[DFT-r2SCAN] RbVCl3 (P63/mmc) (remark: not the ground state; without LO-TO splitting): highest optical phonon frequency at Γ = 335 cm-1
[PET-OMAD-S (machine-learned potential)] BaGa3Sn (I4mm) (remark: without LO-TO splitting): highest optical phonon frequency at Γ = 174 cm-1
[DFT-r2SCAN] Ga5P2As2Sb (Imm2) (remark: without LO-TO splitting): highest optical phonon frequency at Γ = 354 cm-1
[DFT-HSE06] ordered Zr0.75Ti0.25O2 (P-43m) (remark: without LO-TO splitting): highest optical phonon frequency at Γ = 759 cm-1
[DFT-HSE06] Mg2Zn2S3Te (R3m), biaxial ε∥ = +1.5%, (0001) plane (remark: without LO-TO splitting): highest optical phonon frequency at Γ = 389 cm-1
[r2SCAN+rVV10] Sn2As2Te5 (P-3m1), biaxial ε∥ = -1%, (0001) plane (remark: without LO-TO splitting): highest optical phonon frequency at Γ = 185 cm-1
[DFT-HSE06] VCrNi8 (P4/m) (remark: without LO-TO splitting): highest optical phonon frequency at Γ = 282 cm-1
[DFT-r2SCAN] BaPtInSn2 (Imm2), biaxial ε∥ = +0.8%, (001) plane (remark: without LO-TO splitting): highest optical phonon frequency at Γ = 169 cm-1
[DFT-PBEsol] CdLaLuSiO6 (R3), at the lattice parameters of MgLaLuSiO6 (remark: without LO-TO splitting): highest optical phonon frequency at Γ = 836 cm-1
[DFT-PBEsol] Li2MgCl2Br2 (Cmmm) (remark: without LO-TO splitting): highest optical phonon frequency at Γ = 353 cm-1
[DFT-HSE06] ScHfN (P-6m2) (remark: without LO-TO splitting): highest optical phonon frequency at Γ = 555 cm-1
[r2SCAN+D3(BJ)] LuBrI2 (P21/m), -1.5% biaxial strain in the (010) plane (remark: without LO-TO splitting): highest optical phonon frequency at Γ = 164 cm-1
[DFT-HSE06] Ta3Tl (P4/mmm), P = 1.5 GPa (remark: without LO-TO splitting): highest optical phonon frequency at Γ = 188 cm-1
[DFT-PBEsol] Cs3KLi2P2 (Pm), +1.12% shear strain between [001] and [010] (remark: without LO-TO splitting): highest optical phonon frequency at Γ = 506 cm-1
[DFT (LDA)] InAlPSb (P-4m2) (remark: without LO-TO splitting): highest optical phonon frequency at Γ = 379 cm-1
[DFT-PBEsol] Sr2IrGe (R3m) (remark: without LO-TO splitting): highest optical phonon frequency at Γ = 227 cm-1